First-principles data

(11$\bar{2}$0) ordered CsBr$_{0.5}$Cl$_{0.5}$ surface (space group R$\bar{3}$m), 5.0 Å film / HSE06@PBE / calculated energy gap 5.27 eV